Computed values

With r2SCAN+rVV10, we obtain for BaAu2BiSb [P4/nmm] (remark: doubtful: it includes the strain energy of another functional's geometry) a formation energy of -0.65 eV atom⁻¹.